## S1 Se5 W3 in P3m1
r2SCAN+rVV10 results
bulk modulus: 44 GPa

## Cu3 La6 Ni1 in Amm2, +1% uniaxial strain along [010], other dimensions held
r2SCAN results
remark: without LO-TO splitting
ω_max(Γ): 118 cm^-1

## Hf1 Sb1 Ti1 in P4/nmm
PET-MAD-S 1.6 (machine-learned potential) results
elastic constant C44: 27.21 GPa
Poisson's ratio (Voigt–Reuss–Hill average): 0.418
aggregate compressional wave velocity VP: 3.797 km s⁻¹
shear sound speed (polycrystalline): 1.425 km s⁻¹
elastic Debye temperature θD: 177.1 K

## Cd1 S2 Sn1 in P4/mmm
LDA (VWN) results
N(E) within ~0.2 eV of EF: 0.191 states/eV per atom
mean Fermi velocity ⟨vF⟩: 6.946 10⁵ m/s

## Bi1 La1 Rb2 S2 Te2 in P2/m
CAM-B3LYP results
mean atomic volume: 36.1 Å³ per atom

## Cu1 Ga1 Y2 in Fm-3m
HISS results
remark: without LO-TO splitting
ω_max(Γ): 168 cm^-1

## Al1 As1 Te1 Zn1 in R3m
PBEsol results
average electron effective mass: 0.10 m0

## V2AlC MAX phase in P63/mmc, -1.5% biaxial strain in the (11-20) plane
HSE06 results
remark: without LO-TO splitting
ω_max(Γ): 740 cm^-1

## Mo1 Pt1 W2 in P4/mmm
PBEsol results
N(E) within ~0.2 eV of EF: 0.789 states/eV per atom
VRH shear modulus G: 133.5 GPa
polycrystalline Young's modulus (Hill): 350.1 GPa
elastic constant C11: 410.2 GPa
elastic constant C12: 259.1 GPa
elastic constant C13: 258.9 GPa

## Al1 B1 In2 N4 in I-4, +2% uniaxial strain along [110], other dimensions held
r2SCAN results
avg. NN distance rNN: 1.798 Å
minimum distance from In to its nearest neighbors: 2.161 Å
longest In–X distance (X = first-shell neighbor): 2.226 Å

## TaIrRhZn in I-4m2
HSE06 results
mean atomic volume: 14.6 Å³ per atom

## Hf2 S1 Se5 Zr1 in Cm
PET-MAD-S 1.6 (machine-learned potential) results
VRH shear modulus G: 31.50 GPa
polycrystalline Young's modulus (Hill): 77.22 GPa
highest phonon frequency at q = 0 for the cell used in the calculation: 346.5 cm^-1
ΔH_mix relative to Hf2ZrS6 (Cm) and Hf2ZrSe6 (Cm): 1.121 meV atom⁻¹
Poisson's ratio (Voigt–Reuss–Hill average): 0.226
aggregate compressional wave velocity VP: 3.714 km s⁻¹

## Au2Cu in I4/mcm
HSEsol results
remark: doubtful
N(E) within ~0.2 eV of EF: 0.283 states/eV per atom

## Cd1 Cu2 Ge1 Se4 in I-4, on the lattice of Cu2ZnGeSe4
LDA results
calculated band-gap energy: 0.00 eV
expt.: unstrained Cd1 Cu2 Ge1 Se4 (α, stannite type, I-42m): band gap = 1.2 eV

## Ca3Se2Te in P-3m1
PBEsol results
static εr: 12.4

## As1 Ti2 in P-62m
optB88-vdW results
mean atomic volume: 16.1 Å³ per atom